VTaC2 (10-10) surface (R-3m, #166), 5.3 Å film / DFT (LDA) / DOS within ~0.2 eV of EF: 0.514 states/eV per atom
ZnSiS3 (R3m), sheet, 2 layers / optB88-vdW / DOS within ~0.2 eV of EF: 0.256 states/eV per atom
TiMoNH (R3m), (11-20) surface, 8.9 Å film / DFT (LDA) / DOS within ~0.2 eV of EF: 0.668 states/eV per atom
CoPdSi2 (001) surface (P2_1, #4), 13.8 Å film / revPBE / DOS within ~0.2 eV of EF: 0.445 states/eV per atom
AgCuIn6 (110) surface (C2/m, #12), 3.9 Å film / DFT-PBEsol / DOS within ~0.2 eV of EF: 0.464 states/eV per atom
LaIrSi3 (I4mm, #107) / DFT (r2SCAN) / DOS within ~0.2 eV of EF: 0.305 states/eV per atom
HfCoNiSi2 (100) surface (I-4m2, #119), 5.5 Å film / PBE+rVV10L / DOS within ~0.2 eV of EF: 0.974 states/eV per atom
BaSi, thin film exposing the (100) face, about 7 Å thick, with Sr for the outermost Ba / DFT-PBEsol / DOS within ~0.2 eV of EF: 0.748 states/eV per atom
TeSe (110) surface (P4/mmm, #123), 11.5 Å film / DFT-PBEsol (remark: doubtful) / DOS within ~0.2 eV of EF: 0.592 states/eV per atom
α-Hf / optB88-vdW / DOS within ~0.2 eV of EF: 0.809 states/eV per atom / mean magnitude of the group velocity on the Fermi surface: 3.935 10⁵ m/s
TiH2, thin film exposing the (101) face, about 8 Å thick / DFT-PBEsol / DOS within ~0.2 eV of EF: 0.566 states/eV per atom
Au (311) surface, 12.5 Å film / DFT-PBEsol / DOS within ~0.2 eV of EF: 0.305 states/eV per atom
VFeCoAl (F-43m) / DFT-PBE / DOS within ~0.2 eV of EF: 0.764 states/eV per atom / mean magnitude of the group velocity on the Fermi surface: 1.776 10⁵ m/s / spin polarization P close to the Fermi level: 80.28 % / maximum local spin moment: 0.561 μB
NbW6 (110) surface (C2/m, #12), 4.4 Å film / DFT-PBE / DOS within ~0.2 eV of EF: 1.063 states/eV per atom
VW (100) surface (Cmmm, #65), 7.7 Å film / DFT-PBE / DOS within ~0.2 eV of EF: 1.504 states/eV per atom
CoPtSi2 (P21), (001) surface, 4.8 Å film / DFT-PBEsol / DOS within ~0.2 eV of EF: 0.598 states/eV per atom